Au monomer on bare ZrN(100); transition-state theory on RPBE with r2SCAN+rVV10's prefactor (remark: the same calculation in r2SCAN+rVV10 missed its lab check on barriers; the program warned about an electronic state; only a scale, as the barrier is under 3 kT); hop frequency per pathway in the easiest direction at 25 °C 2.6e+11 s⁻¹; hop frequency per pathway in the easiest direction at 100 °C 3.6e+11 s⁻¹; hop frequency per pathway in the easiest direction at 250 °C 5.3e+11 s⁻¹; hop frequency per pathway in the easiest direction at 400 °C 6.5e+11 s⁻¹
cleavage of the Si–Cl bond in Si(SiH3)3–Cl (a cluster model of halogen-etched silicon) by H3PO4 in aqueous solution, 1 M etchant, 3 more waters treated explicitly, associative channel; LC-ωPBE-D3(BJ)/SMD//B3LYP-D4 (remark: this method missed its lab check; rough, as its top isn't a saddle); ΔG‡ at 25 °C (maximum rise in G from the reactants or any prior minimum) 53.0 kJ mol⁻¹; lg(k/s⁻¹) per bond from Eyring theory at 25 °C and c(etchant) = 1 mol/L 3.5
initially unpassivated silver (111) surface with nitrogen adsorbed to an areal density of 3.5 atoms/nm², reaction N(g) → N(surface), cell area 0.86 nm²; rev-vdW-DF2//r2SCAN+rVV10 (remark: r2SCAN+rVV10 missed its lab check; a rebuilt layer, which a real surface needn't reach); ΔEr averaged over coverage from 0 to this value -2.43 eV
hydroxylated monoclinic HfO2 (-111) facet with 2.3 terminal OH and 2.3 μ-OH groups per nm², Zr atom (in C4H12N2Zr; bonded to 2 N, and to 4 O of the surface) of the adsorbed product of the step O-H* + O-Zr(NMe2)3* → (O)2Zr(NMe2)2* + HNMe2 (earlier: Zr(NMe2)4 binds at O-H and loses NMe2 as HNMe2), surface concentration Γ = 0.76 nm⁻²; PBEsol ΔSCF on r2SCAN+rVV10 geometries (remark: its lab check passed, but had no case like this; its calibration, in a metal, may not carry over; the product may have lower forms; less sure for a transition metal in a compound); Zr 3d5/2 binding energy (referenced to the vacuum level of the adsorbate-free surface, calibrated to one measured line) 185.27 eV
H interstitial (H_i) near the interface, o-HfO2(100) on a-SiO2, 4.0 Å on the HfO2 (orthorhombic) side of interface 2, bonded to 1 oxygen at charge +1 but to 3 hafnium at charge -1; r2SCAN (remark: one site in one model; a metastable level in HSE06; the H stays a proton, with its electrons on the stack's own atoms; the same calculation in HSE06 missed its lab check); (+1/0) charge transition level above the VBM of orthorhombic HfO2 4.39 eV; (0/-1) charge transition level above the VBM of orthorhombic HfO2 1.94 eV
clean Si(100)-p(2×2) (buckled dimers) + 16.9 F/nm², one impact of a neutral 25 eV Ar atom, normal incidence, aimed 0.1 Å from the highest Si atom, on a line passing 1.43 Å from F 0.7 Å above the top and 1.53 Å from F 0.7 Å above the top, slab at 0 K, depth measured below the host's highest atom, negative above it; r2SCAN molecular dynamics (remark: one trajectory, not a mean); distance from the projectile to the nearest atom at 81.4 fs 3.42 Å; distance from the projectile to the nearest atom at 111.3 fs 3.92 Å
ordered Ga0.75Al0.25P (space group P-43m, no. 215), titanium in an interstitial position (Ti_i), ordered alloy; r2SCAN with HSE06 band edges (remark: a lower state may be missing; less sure for a partly filled d or f shell; a charge may not be stable; an unsure finite-size correction); (4+/3+) transition level above the valence band 0.00 eV; (4+/3+) transition level below the conduction band 2.29 eV; (3+/2+) triple donor level above the valence band 0.22 eV; (3+/2+) triple donor level below the conduction band 2.06 eV
c-In2O3, cadmium dopant on an indium site (Cd_In), In site surrounded by 6 O atoms averaging 2.19 Å away, m_tot(q = 0) = 1 μB, m_tot(q = -1) = 0 μB; HSE06 (remark: such values missed their lab check); relaxation energy in charge state 0, from the equilibrium geometry of charge state -1 0.55 eV; SHR in charge state 0, from the geometry of charge state -1 12; effective vibrational quantum ħΩ at charge 0 along the generalized coordinate Q between charge states 0 and -1 36 meV; relaxation energy in charge state -1, from the equilibrium geometry of charge state 0 0.63 eV; SHR in charge state -1, from the geometry of charge state 0 14; effective vibrational quantum ħΩ at charge -1 along the generalized coordinate Q between charge states 0 and -1 38 meV
amorphous In-Zn-O with In:Zn = 2:1, In atom (neighbours O at 2.08, 2.08, 2.16 and 2.29 Å; H at 1.81 Å; nearest metal In at 2.99 Å; 1.81 Å from the defect) at an O vacancy with one H 2.7 Å away (charge 0; as H on metal; the missing O was bonded to 3 In; the metals nearest to the vacant site are In at 1.7 Å, Zn at 2.4 Å, In at 2.5 Å, Zn at 2.5 Å and Zn at 3.2 Å); HSE06 on r2SCAN geometries (remark: a learned potential made the glass; the structure isn't a minimum in HSE06; it may ionize in a larger cell; this form is never the stable one in HSE06); s-like net spin within the atom's PAW radius -0.005 electrons; p-orbital spin population in the atom's PAW sphere 0.003 electrons; d-orbital spin population in the atom's PAW sphere 0.010 electrons
anatase TiO2/HfO2 (100) superlattice, alternating 3 and 1 cation layers, stress-free, SG P21/m, directions along the undistorted anatase axes; r2SCAN+rVV10 (remark: this method missed its lab check); soft phonon frequency for polarization along a 108 cm-1; soft-mode wavenumber along b 42 cm-1; ω_soft (E ∥ c) 298 cm-1; relative contribution of the soft mode to the lattice dielectric constant along a 0.59; relative weight of the soft mode in the phonon part of the permittivity (E ∥ b) 0.17; fractional soft-mode contribution to ε_ion along c 0.53
a Ga dangling bond (backed by two As and one O) with added F near the interface of Al2O3 on Ga-terminated GaAs(001), 0.7 Å into the GaAs from interface 1, the upper cation-terminated (001) face of GaAs against Al2O3; r2SCAN (remark: one site in one model; the site was built around H, so may be tight; a lower structure may be missing; the passivant also bonds to other atoms; not checked against measurements); defect passivation energy with a reservoir of F2 molecules and a mid-gap Fermi level in GaAs (negative for an exothermic reaction) -4.76 eV; ΔE_pass for HF → 1/2 H2 passivation (exothermic < 0), EF at midgap of GaAs -1.94 eV
amorphous In-Zn-O with In:Zn = 1:5, O atom (bonded to 1 In and 3 Zn; 2.91 Å from the defect) at an O vacancy holding two H (charge 0; as two H on metals; the missing O was bonded to 2 In and 2 Zn; nearest metals Zn at 1.9 Å, In at 2.2 Å, In at 2.5 Å, Zn at 2.7 Å and Zn at 3.6 Å); r2SCAN (remark: such values missed their lab check; a learned potential made the glass); C_Q(¹⁷O) -2.13 MHz; EFG tensor asymmetry 0.70
adsorbed Pt2 cluster on otherwise adsorbate-free wurtzite ZnO(10-10), lowest-energy structure found, unreacted with the surface; r2SCAN+rVV10 (remark: this method missed its lab check; the intact adatom is only metastable); binding energy per atom relative to isolated adatoms (positive = bound) 0.62 eV; reaction energy for cluster(N) → cluster(N−1) + isolated adatom, all adsorbed 1.24 eV
amorphous Ga-Zn-O with Ga:Zn = 5:1, Ga atom (bonded to 4 O; 2.75 Å from the defect) (the lower in coupling of 2 such) at interstitial H (charge -1; as a hydroxyl; nearest metals Zn at 2.2 Å, Ga at 2.6 Å, Ga at 2.7 Å, Ga at 2.8 Å and Ga at 2.9 Å); LAK on r2SCAN geometries (remark: such values missed their lab check; a learned potential made the glass; metals trap two of the electrons; includes a lasting rearrangement of the glass); nuclear quadrupole coupling constant C_Q of ⁷¹Ga -17.5 MHz
amorphous Ga-Zn-O with Ga:Zn = 1:1, O atom (bonded to 1 Ga and 3 Zn; 3.18 Å from the defect) at an O vacancy holding one H (charge +1; as H on metal; the missing O was bonded to 3 Ga; nearest metals Ga at 1.9 Å, Ga at 2.4 Å, Ga at 2.8 Å, Zn at 2.9 Å and Zn at 3.4 Å); HSE06 on r2SCAN geometries (remark: such values missed their lab check; a learned potential made the glass); C_Q(¹⁷O) 4.42 MHz
reaction RuCl2(CO)3* + H* → RuCl(CO)3* + HCl* on Ru/Si-terminated CsCl-type RuSi(110) precovered with 10.3 H per nm², A = 0.97 nm²; r2SCAN+rVV10//rev-vdW-DF2 (remark: the same calculation in rev-vdW-DF2 missed its lab check on clean surfaces' barriers; an adsorbed state may be short-lived); energy barrier measured from the isolated adsorbed reactants 1.61 eV
single Cu adatom on Ta(110) with 0.25 ML Cr substituted into the top layer; transition-state theory on RPBE with PBEsol's prefactor (remark: not checked against measurements; the added element's arrangement is assumed; the prefactor is assumed, and may be tenfold off); rate per path of the adatom exchange mechanism with a surface-layer atom at 25 °C 3.4e-13 s⁻¹; rate per path of the adatom exchange mechanism with a surface-layer atom at 100 °C 3.2e-08 s⁻¹; rate per path of the adatom exchange mechanism with a surface-layer atom at 250 °C 0.015 s⁻¹; rate per path of the adatom exchange mechanism with a surface-layer atom at 400 °C 21 s⁻¹
Si (Fd-3m) substitutionally doped with 1.5×10²¹ cm⁻³ Zn (3.12 at.%), periodic charge-neutral doping, pristine r2SCAN lattice constants, SOC not included; LAK on r2SCAN geometries (remark: the same calculation in HSE06 missed its lab check); Drude effective mass for an equal density of holes in the rigid bands of the undoped host 0.451 mₑ; bare plasma energy for the same number of holes in the rigid bands of the undoped host 3.08 eV
β-Si3N4(10-10) with 4.5 NH2 and 4.5 NH per nm², after adsorbing 1.5 HCl per nm², removal of one surface atom as NH3(g), 1.32 nm² cell; r2SCAN+rVV10 (remark: not checked against measurements; an upper bound); lowest removal energy found among the sites, with any ligands supplied by the surface 0.89 eV
zinc-blende ZnS (space group F-43m, no. 216), vacancy-mediated copper diffusion on the zinc sublattice, path: the lowest for long-range travel, charge -3; r2SCAN (remark: the pair may not be bound; not checked against measurements); minimum eigenvalue of ΔPij = Pij(saddle) − ⟨Pij(ground state)⟩, averaged over orientations, P being the elastic dipole tensor (positive for expansion) -3.6 eV; second-largest eigenvalue of the migration dipole tensor P_sad − ⟨Pgs⟩, ground state averaged over its orientations, positive sign for dilation -0.8 eV; highest principal value of the activation elastic dipole tensor (saddle point minus orientation-averaged ground state, positive for expansion) 2.8 eV
rhombohedral perovskite LaAlO3, strontium–strontium complex (Sr_La–Sr_La), lowest-energy structure taken separately for each charge; HSE06 (remark: rough, as the host's stress is far from linear; the pair may not be bound; not checked against measurements); change in defect formation energy at -1.5% volumetric strain under hydrostatic deformation, charge state -2, Fermi level at the VBM 19 meV; change in defect formation energy at +1.5% volumetric strain under hydrostatic deformation, charge state -2, Fermi level at the VBM -24 meV; strain-induced shift in formation energy under +2% in-plane biaxial strain on (001), q = -2, EF = E_VBM -174 meV; change in defect formation energy at -1% strain under uniaxial stress along [100] for charge state -2, most favorable orientation, Fermi level at the VBM -162 meV; change in defect formation energy at +1% strain under uniaxial stress along [100] for charge state -2, most favorable orientation, Fermi level at the VBM -65 meV
reaction HfCp2* → Hf(cyclo[CCHCHCHCH])(Cp)* + H* on Hf/N-terminated HfN(100); r2SCAN+rVV10//rev-vdW-DF2 (remark: this method puts whole depositions too far uphill); ΔE of reaction with adsorbates at infinite separation -0.85 eV
β-Ga2O3, nitrogen–zinc complex (N_O–Zn_Ga), charge state +3, S = 1/2, at the Ga site coordinated by 4 O (average distance 1.84 Å) and the O site coordinated by 3 Ga (average distance 1.91 Å), approximately Cs symmetry; DD-PBE0 on HSE06 geometries; total gallium spin population 0.03 electrons; total nitrogen spin population 0.66 electrons; total oxygen spin population 0.29 electrons; total zinc spin population 0.02 electrons
hydrogen-covered germanium (001) 2×1 surface, reaction Ge2H6(g) + H* → GeH3* + GeH4(g) (exchange with a surface group; the molecule's Ge atom gives one of its own H atoms to the leaving group, and takes the surface's) at a surface Sn atom next to Ge, surface supercell of 2.56 nm²; r2SCAN+rVV10; ZPE shift of the forward reaction barrier, from the adsorbed state -0.10 eV; ZPE(TS) − ZPE(separated reactants) -0.07 eV; zero-point vibrational energy (ZPVE) correction to the adsorption energy of the reactant before it reacts 0.03 eV
product complex of the gas-phase protolysis InCp + PH3 → In(PH2) + CpH, total electron spin 0; PW6B95-D3(BJ)//ωB97X-D3(BJ) (remark: not checked against measurements); ΔH(298 K) relative to separated reactants 70.0 kJ mol⁻¹
a regular Al-O bond near the interface of Al2SiO5 on GaN(0001), 1.4 Å into the amorphous Al2SiO5 from interface 1, the Ga face, (0001), of GaN against Al2SiO5, total charge 0, reaction: among the atoms of Al-O + HF, a step that breaks O-H, O-Al, O-Al, Al-F, Al-O and Al-F and forms O-H, Al-O, Al-F and Al-O; r2SCAN+rVV10 (remark: one path at one site in one model; an end point may not be fully relaxed; not checked against measurements); EIS relative to neutral site + HF(g) 0.07 eV
Ta5N6 (space group P63/mcm, no. 193), O bound to the N vacancy, O adjacent to 5 Ta and 1 N, including the cost of creating the N vacancy, relative to gas-phase O2 and pure nitrogen; r2SCAN+rVV10 on rescaled r2SCAN geometries (remark: not checked against measurements; the real crystal is probably full of vacancies, unlike this ideal one); solution energy E_sol excluding zero-point energy -1.23 eV; ZPE-corrected solution energy (ZPE from r2SCAN) -1.20 eV
Al(CH3CH(CH2)CH3)(dmap) adsorbed on Al-terminated Ni2Al3(10-11), dmap: 1-dimethylamino-2-propoxide; r2SCAN+rVV10//rev-vdW-DF2 (remark: the same calculation in rev-vdW-DF2 missed its lab check); ΔE_form, energy zero set by solid Al and CH4, H2O, NH3 and H2 gases 4.53 eV
wurtzite ZnO with Na on 25% of the cation sites and In on 25% of the cation sites, stress-free, one quasi-random Zn24Na12In12O48 cell, single domain; HSE06 (remark: the same calculation in r2SCAN+rVV10 missed its lab check; uncertain, as one strain is very soft); piezo coefficient d31 -14.4 pm/V; piezo coefficient d15 -11.8 pm/V
interstitial O near the interface of HfO2/SiO2 on Si(001), 2.0 Å into the amorphous SiO2 from interface 2, the first interface of SiO2 with HfO2, bonded to 1 Hf + 1 Si at charge -2, Fermi level at the VBM of Si, against O2 molecules; HSE06 (remark: one site in one model; not checked against measurements); formation energy (q = -2) -1.97 eV
SnF4(s) (space group I4/mmm), etch reaction SnF4(s) + 2 NH3(g) → SnF2(NH2)2(g) + 2 HF(g); rev-vdW-DF2//r2SCAN+rVV10 (remark: only r2SCAN+rVV10 has a lab check's verdict); overall reaction energy, normalized per atom removed 2.16 eV
surface reaction HCOOH* → HCOO* + H* on the (0001) face of ruthenium at an initial methylcyclopentadienyl (MeCp) coverage of 1.9 nm⁻², A = 1.59 nm²; harmonic transition-state theory on rev-vdW-DF2 (remark: this method missed its lab check on clean surfaces' barriers); log10 k_fwd (s⁻¹) at 200 °C 12.0; log10 k_fwd (s⁻¹) at 300 °C 12.3; log10 k_fwd (s⁻¹) at 400 °C 12.4; log10 kb (s⁻¹ per site, unit coverages) at 300 °C 0.0